First-principles data

Within r²SCAN+rVV10, LiGaI2 (P21/m) is found to have a density of 3.80 g/cm^3, an energy above the convex hull of competing phases of 67 meV per atom and a cohesive energy (E_coh) of 2.71 eV atom⁻¹.
Within r²SCAN, ZrGa2 (Cmmm) is found to have a density of 7.21 g/cm^3, a cohesive energy (E_coh) of 4.41 eV atom⁻¹ and a DOS at the Fermi level of 0.31 per eV per atom.
Within r²SCAN+rVV10, Li3BiHS4 (P-6m2) is found to have a density of 3.79 g/cm^3 and a cohesive energy (E_coh) of 3.33 eV atom⁻¹.
Within r²SCAN, orthorhombic LaScS3 (Pnma, #62) is found to have a density of 4.07 g/cm^3, an energy above the convex hull of competing phases of -25 meV per atom and a cohesive energy (E_coh) of 5.76 eV atom⁻¹.
Within r²SCAN+rVV10, Tl2Zn3Ga4S12 (I-4) is found to have a density of 4.60 g/cm^3, an energy above the convex hull of competing phases of 51 meV per atom and a cohesive energy (E_coh) of 3.52 eV atom⁻¹.
orthorhombic CaThGe3 (Immm, #71) was studied in PBEsol, where its density equals 7.04 g/cm^3 and its DOS at the Fermi level equals 0.27 per eV per atom.
trigonal SbIO6 (P312, #149) was studied in r²SCAN+rVV10, where its density equals 5.01 g/cm^3, its energy above the convex hull of competing phases equals 109 meV per atom and its cohesive energy (E_coh) equals 3.35 eV atom⁻¹.
cubic Pd3Tl (Pm-3m, #221) was studied in r²SCAN+rVV10, where its density equals 13.34 g/cm^3, its cohesive energy (E_coh) equals 4.15 eV atom⁻¹ and its DOS at the Fermi level equals 0.85 per eV per atom.
cubic TiAuSn (F-43m, #216) was studied in r²SCAN+rVV10, where its density equals 9.56 g/cm^3, its energy above the convex hull of competing phases equals 119 meV per atom, its cohesive energy (E_coh) equals 4.34 eV atom⁻¹ and its DOS at the Fermi level equals 1.50 per eV per atom.
orthorhombic LiAlGeSe4 (I222, #23) was studied in r²SCAN+rVV10, where its density equals 3.96 g/cm^3, its energy above the convex hull of competing phases equals 69 meV per atom and its cohesive energy (E_coh) equals 3.66 eV atom⁻¹.
Within r²SCAN, NbCo2B (Cmcm) is found to have a density of 8.43 g/cm^3, an energy above the convex hull of competing phases of 45 meV per atom, a cohesive energy (E_coh) of 5.90 eV atom⁻¹ and a DOS at the Fermi level of 0.36 per eV per atom.
orthorhombic Pr3Pt2P (Cmmm, #65) was studied in r²SCAN, where its density equals 9.14 g/cm^3, its energy above the convex hull of competing phases equals 87 meV per atom and its DOS at the Fermi level equals 0.78 per eV per atom.
monoclinic Bi2CdO4 (C2/m, #12) was studied in r²SCAN+D4, where its density equals 8.34 g/cm^3 and its energy above the convex hull of competing phases equals 76 meV per atom.
orthorhombic HfSb2 (Pnnm, #58) was studied in r²SCAN, where its density equals 9.61 g/cm^3, its energy above the convex hull of competing phases equals -5 meV per atom, its cohesive energy (E_coh) equals 4.29 eV atom⁻¹ and its DOS at the Fermi level equals 0.16 per eV per atom.
trigonal Pb2MnO6 (P312, #149) was studied in r²SCAN+U, where its density equals 8.53 g/cm^3 and its energy above the convex hull of competing phases equals 102 meV per atom.
Within r²SCAN, trigonal Ti4MoSn3 (P-31m, #162) is found to have a density of 7.14 g/cm^3, an energy above the convex hull of competing phases of 69 meV per atom, a cohesive energy (E_coh) of 4.57 eV atom⁻¹ and a DOS at the Fermi level of 0.56 per eV per atom.
tetragonal BaMo4As3 (P4/mmm, #123) was studied in r²SCAN, where its density equals 7.61 g/cm^3, its cohesive energy (E_coh) equals 4.36 eV atom⁻¹ and its DOS at the Fermi level equals 0.63 per eV per atom.
Within r²SCAN, tetragonal SrSm2S2F4 (P-4m2, #115) is found to have a density of 5.58 g/cm^3.
orthorhombic BaPbO3 (Pnma, #62) was studied in r²SCAN, where its density equals 8.25 g/cm^3, its energy above the convex hull of competing phases equals -30 meV per atom and its cohesive energy (E_coh) equals 4.59 eV atom⁻¹. In the lab, BaPbO3 (perovskite type) shows a density of 8.352 g/cm³ (X-ray cell volume).
rhombohedral NaInSe2 (R-3m, #166) was studied in r²SCAN+rVV10, where its density equals 5.19 g/cm^3, its energy above the convex hull of competing phases equals -63 meV per atom and its cohesive energy (E_coh) equals 3.31 eV atom⁻¹.
Within r²SCAN, tetragonal Cu2WTe4 (I-42m, #121) is found to have a density of 6.65 g/cm^3, an energy above the convex hull of competing phases of 5 meV per atom and a cohesive energy (E_coh) of 3.64 eV atom⁻¹.
Within r²SCAN, tetragonal PrRu2P2 (I4/mmm, #139) is found to have a density of 7.81 g/cm^3, an energy above the convex hull of competing phases of -62 meV per atom and a DOS at the Fermi level of 0.39 per eV per atom.
Within PBE, Ba2CdAs2 (P-4m2) is found to have a density of 5.40 g/cm^3, an energy above the convex hull of competing phases of 148 meV per atom, a cohesive energy (E_coh) of 2.92 eV atom⁻¹ and a DOS at the Fermi level of 0.06 per eV per atom.
Within r²SCAN, triclinic Ca2(PF6)2ClF (P-1, #2) is found to have a density of 2.96 g/cm^3, an energy above the convex hull of competing phases of 5 meV per atom and a cohesive energy (E_coh) of 4.48 eV atom⁻¹.
monoclinic Sr3H2(BH4)2F2 (C2/m, #12) was studied in r²SCAN, where its density equals 2.95 g/cm^3 and its cohesive energy (E_coh) equals 3.67 eV atom⁻¹.
rhombohedral Hf2IrAl3 (R-3m, #166) was studied in r²SCAN, where its density equals 10.51 g/cm^3, its energy above the convex hull of competing phases equals -29 meV per atom, its cohesive energy (E_coh) equals 5.89 eV atom⁻¹ and its DOS at the Fermi level equals 0.50 per eV per atom.
Within r²SCAN, C15b YMgNi4 is found to have a density of 6.90 g/cm^3, an energy above the convex hull of competing phases of -41 meV per atom, a cohesive energy (E_coh) of 4.41 eV atom⁻¹ and a DOS at the Fermi level of 0.60 per eV per atom.
hexagonal KCdPO4 (P63, #173) was studied in r²SCAN, where its density equals 3.62 g/cm^3, its energy above the convex hull of competing phases equals 28 meV per atom and its cohesive energy (E_coh) equals 4.56 eV atom⁻¹.
orthorhombic BaSn (Cmcm, #63) was studied in PBE, where its density equals 5.28 g/cm^3, its cohesive energy (E_coh) equals 3.24 eV atom⁻¹ and its DOS at the Fermi level equals 0.35 per eV per atom.
Within r²SCAN, monoclinic CsBaScGe2O7 (P21/m, #11) is found to have a density of 5.12 g/cm^3, an energy above the convex hull of competing phases of 0 meV per atom and a cohesive energy (E_coh) of 5.43 eV atom⁻¹.
Within r²SCAN+rVV10, orthorhombic CsKS3 (Cmc21, #36) is found to have a density of 3.00 g/cm^3, an energy above the convex hull of competing phases of -1 meV per atom and a cohesive energy (E_coh) of 3.17 eV atom⁻¹.
orthorhombic Ba7Ag4Ge6 (Cmmm, #65) was studied in PBE, where its density equals 5.68 g/cm^3, its energy above the convex hull of competing phases equals 14 meV per atom, its cohesive energy (E_coh) equals 3.18 eV atom⁻¹ and its DOS at the Fermi level equals 0.36 per eV per atom.